Within r2SCAN+D3(BJ), an ultrathin sheet of RhBiBr6 (space group C2) (N = 2 layers) is found to have an electron affinity of 4.91 eV.
Neutral Mn on the Y site in MnCrY2O6 (space group P2_1/c) (vs. pure elements, 40 atoms/cell) was studied in vdW-DF2 (remark: not the ground state; doubtful: it includes the strain energy of another functional's geometry), where its ΔE_f equals 5.30 eV.
Within DFT (r2SCAN), CuPtFe (space group Imm2) (remark: doubtful: it includes the strain energy of another functional's geometry) is found to have a formation energy of -0.19 eV/atom.
The (11-20) surface of LuKO2 (space group P6_3/mmc) (5.0-Å-thick slab) was studied in HISS+SOC (remark: doubtful: it includes the strain energy of another functional's geometry), where its surface energy per unit area equals 1.32 J/m².